Calculated properties

Q: What does DFT-PBE give for β-Sn3N4 (P63/m) (remark: doubtful: the gap is so narrow that the bands may be inverted)?
A: The me* is 0.10 m_e.

Task: estimate the DFT-r2SCAN result for Sb2SeSI2 (Pmn21) (remark: doubtful).
Answer: me* 0.48 m_e

Q: What does PBE+D3(BJ) give for ordered GaTe0.5Se0.5 (R3m) (remark: doubtful: the gap is so narrow that the bands may be inverted)?
A: The me* is 0.08 m_e.

Task: estimate the DFT-PBE result for Al2Cs2SO3 (R-3m).
Answer: me* 0.34 m_e

Task: estimate the DFT-PBE result for GaAl2InO6 (Cm).
Answer: me* 0.28 m_e

Task: estimate the DFT-PBEsol result for TiZrCa2O6 (Fm-3m).
Answer: me* 0.56 m_e

Q: What does DFT (LDA) give for Sn3S4Se2 (Cm) (remark: doubtful)?
A: The me* is 0.32 m_e.

Task: estimate the r2SCAN+D3(BJ) result for Bi2Sb2SeTe5 (C2/m).
Answer: me* 0.11 m_e

Task: estimate the rev-vdW-DF2 result for LiZnPSe4 (I-4).
Answer: me* 1.01 m_e

Task: estimate the DFT-PBE result for ZnMgGeO4 (Imma).
Answer: me* 0.26 m_e

Q: What does PBE+D3(BJ) give for a nanosheet of FeOCl-type HfNCl (1 layer)?
A: The me* is 0.36 m_e.

Task: estimate the r2SCAN+D3(BJ) result for a nanosheet of As2Te3 (C2/m) (4 layers).
Answer: me* 0.91 m_e

Q: What does DFT-r2SCAN give for RbCsSBr3I3 (R3m) (remark: doubtful)?
A: The me* is 0.30 m_e.

Q: What does DFT-PBEsol give for GaInHgSe4 (C2)?
A: The me* is 0.08 m_e.

Q: What does DFT-r2SCAN give for GaAlIn2P3As (Amm2)?
A: The me* is 0.12 m_e.

Q: What does DFT-PBEsol give for Al4InP2As3 (R3m)?
A: The me* is 0.33 m_e.

Q: What does WC give for GaAl2In3P2As4 (C2)?
A: The me* is 0.04 m_e.

Q: What does PBE+D3(BJ) give for a nanosheet of SO6I2 (C2/c) (1 layer)?
A: The me* is 0.39 m_e.

Q: What does DFT-PBEsol give for Zn2CdMg3O6 (P3m1)?
A: The me* is 0.29 m_e.

Q: What does DFT (LDA) give for CdNi2Br6 (C2/m)?
A: The me* is 1.68 m_e.

Task: estimate the GLLB-SC result for HgPbSe2 (R3m).
Answer: me* 0.28 m_e

Task: estimate the r2SCAN+D3(BJ) result for a nanosheet of ZnMg2Cl6 (C2/m) (1 layer).
Answer: me* 0.80 m_e

Q: What does DFT (LDA) give for 4H-GaSe?
A: The me* is 0.10 m_e.
As measured, GaSe (phase not stated) has an electron mass of 0.17 m_e (in the basal plane, direct-gap conduction band minimum).

Q: What does DFT (LDA) give for HfZrSn2S8 (Pm)?
A: The me* is 0.71 m_e.

Task: estimate the DFT-PBE result for NbTaLi2O6 (R-3).
Answer: me* 0.63 m_e

Task: estimate the GLLB-SC result for a nanosheet of ordered Hf0.75Zr0.25S2 (remark: doubtful).
Answer: me* 0.52 m_e

Task: estimate the DFT-PBE result for Ta2ScYO8 (P2) (remark: doubtful).
Answer: me* 1.79 m_e

Q: What does DFT (LDA) give for a nanosheet of 2H-WSSe (P63mc) (1 layer) (remark: doubtful)?
A: The me* is 0.64 m_e.

Task: estimate the DFT-PBEsol result for KRb2Au3Sb2 (R-3m).
Answer: me* 0.29 m_e

Task: estimate the DFT-PBE result for NbTaNa2O6 (R3).
Answer: me* 0.77 m_e

Q: What does DFT-PBEsol give for CuZnCdScS4 (I-4) (remark: doubtful)?
A: The me* is 0.34 m_e.

Task: estimate the DFT-r2SCAN result for Cd2GeSiO6 (P21/c).
Answer: me* 0.25 m_e